Simulation summary

Li<sub>4</sub>Ni<sub>3</sub>Ti<sub>5</sub>O<sub>16</sub>(011) surface [P2/m] | r²SCAN+U | surface formation energy 1.24 J/m^2